Calculations on tetragonal Y2La3Mg [No. 123] (uniaxial [110] strain of +1.5%) with r²SCAN (remark: doubtful: it relaxed to a cell whose proportions differ from the given one's by over 8%) yield a N(E) within ~0.2 eV of E_F of 1.399 states/eV per atom, an E(ε) − E(0) of 0.387 meV atom⁻¹ and a uniaxial stress (tension positive) of 0.368 GPa.
Calculations on cubic AlCoIrZr [No. 216] with PBEsol yield a N(E) within ~0.2 eV of E_F of 0.373 states/eV per atom, an average band velocity magnitude at E_F of 3.738 10⁵ m/s, a spin polarization P close to the Fermi level of 61.94 % and a maximum local spin moment of 0.952 Bohr magnetons.
Calculations on trigonal ZrTiSeTe3 [No. 156] (in the TiMoSeTe3 lattice) with LDA yield a N(E) within ~0.2 eV of E_F of 0.868 states/eV per atom.
Calculations on trigonal NbZrGeS6 [No. 156] with MVS yield a N(E) within ~0.2 eV of E_F of 0.278 states/eV per atom.
Calculations on rhombohedral Zr2CO [No. 166] with r²SCAN+SOC yield a N(E) within ~0.2 eV of E_F of 0.281 states/eV per atom, an average band velocity magnitude at E_F of 6.788 10⁵ m/s, a ħω_p (directional average) of 5.807 eV, an in-plane Drude plasma frequency of 6.668 eV, a c-axis Drude plasma frequency of 3.498 eV and a mean ρ_0 × λ over crystal directions of 12.45 10⁻¹⁶ Ω m².
Calculations on rhombohedral NiRaBr6 [No. 166] (in the RaPdBr6 lattice) with optB86b-vdW yield a N(E) within ~0.2 eV of E_F of 0.492 states/eV per atom.
Calculations on tetragonal NiCuHf [No. 107] with r²SCAN+rVV10 yield a N(E) within ~0.2 eV of E_F of 0.360 states/eV per atom, an average band velocity magnitude at E_F of 5.134 10⁵ m/s, a ħω_p (directional average) of 4.442 eV, an in-plane Drude plasma frequency of 4.704 eV, a c-axis Drude plasma frequency of 3.867 eV and a mean ρ_0 × λ over crystal directions of 14.01 10⁻¹⁶ Ω m².
With PBEsol, we obtain for trigonal Ag2Au2CaBa [No. 164] a N(E) within ~0.2 eV of E_F of 0.337 states/eV per atom, a Hill shear modulus of 20.38 GPa, an E_VRH of 54.44 GPa, a single-crystal elastic constant C11 of 104.7 GPa, a single-crystal elastic constant C12 of 69.54 GPa and a single-crystal elastic constant C13 of 28.34 GPa.
With r²SCAN, we obtain for tetragonal ZnRuNbHf [No. 139] (+3.38% [001]/[110] shear strain) a N(E) within ~0.2 eV of E_F of 0.679 states/eV per atom, an E(ε) − E(0) of 3.609 meV atom⁻¹ and a shear stress of 2.165 GPa.
With PBEsol+SOC, we obtain for cubic PbMn [No. 198] a N(E) within ~0.2 eV of E_F of 0.948 states/eV per atom, a maximum local spin moment of 3.750 Bohr magnetons and a maximum on-site orbital magnetic moment (absolute value) of 0.051 Bohr magnetons.
Calculations on tetragonal NiHfSi [No. 129] with N12 yield a N(E) within ~0.2 eV of E_F of 0.475 states/eV per atom, a Hill shear modulus of 102.2 GPa, an E_VRH of 259.4 GPa, a single-crystal elastic constant C11 of 295.3 GPa, a single-crystal elastic constant C12 of 125.3 GPa and a single-crystal elastic constant C13 of 130.0 GPa.
With LDA, we obtain for tetragonal Cr2LaSi2C [No. 123] (uniaxial [001] strain of +0.5%) a N(E) within ~0.2 eV of E_F of 0.721 states/eV per atom, an E(ε) − E(0) of 0.265 meV atom⁻¹ and a uniaxial stress (tension positive) of 1.306 GPa.
Calculations on TiCoSi [P-62m] with LDA yield a N(E) within ~0.2 eV of E_F of 0.724 states/eV per atom.
With HSE06, we obtain for hexagonal Ga3Rh2IrSc3 [No. 189] (remark: doubtful) a N(E) within ~0.2 eV of E_F of 0.434 states/eV per atom.
With WC, we obtain for YbHgSn [P63mc] (+2% biaxial strain in the (0001) plane, other dimensions held) (remark: doubtful) a N(E) within ~0.2 eV of E_F of 1.093 states/eV per atom.
Calculations on PtNi5 [P-6m2] (-0.75% biaxial strain in the (0001) plane) with PBEsol yield a N(E) within ~0.2 eV of E_F of 1.997 states/eV per atom, a spin polarization P close to the Fermi level of -81.61 %, a maximum local spin moment of 0.721 Bohr magnetons, an E(ε) − E(0) of 1.821 meV atom⁻¹ and a mean biaxial stress (tension positive) of -3.167 GPa.
Calculations on trigonal Cu4SSeTe2 [No. 156] (under biaxial strain of +3% in the (10-10) plane, other dimensions fixed) with r²SCAN+rVV10+SOC yield a N(E) within ~0.2 eV of E_F of 0.785 states/eV per atom.
Calculations on monoclinic SnZrSi2CGe3 [No. 8] with LDA yield a N(E) within ~0.2 eV of E_F of 0.194 states/eV per atom.
With r²SCAN+rVV10, we obtain for orthorhombic Bi2Fe [No. 58] a N(E) within ~0.2 eV of E_F of 0.490 states/eV per atom, a spin polarization P close to the Fermi level of -5.82 % and a maximum local spin moment of 2.521 Bohr magnetons.
Calculations on tetragonal VTiCN [No. 99] with r²SCAN yield a N(E) within ~0.2 eV of E_F of 0.546 states/eV per atom.
With HSEsol, we obtain for InZn2 [I4/mmm] a N(E) within ~0.2 eV of E_F of 0.265 states/eV per atom.
Calculations on Nd2BiO2 [I4/mmm] with PBEsol yield a N(E) within ~0.2 eV of E_F of 2.259 states/eV per atom, a spin polarization P close to the Fermi level of 93.58 % and a maximum local spin moment of 2.912 Bohr magnetons.
Calculations on epsilon1-Cu3Ge [Pmmn] (-0.75% biaxial strain in the (001) plane) with HSE06 yield a N(E) within ~0.2 eV of E_F of 0.212 states/eV per atom, an E(ε) − E(0) of 0.802 meV atom⁻¹ and a mean biaxial stress (tension positive) of -1.436 GPa.
With PBEsol+SOC, we obtain for trigonal Ni3IrCo5 [No. 157] a N(E) within ~0.2 eV of E_F of 1.195 states/eV per atom, a maximum local spin moment of 1.708 Bohr magnetons and a maximum on-site orbital magnetic moment (absolute value) of 0.133 Bohr magnetons.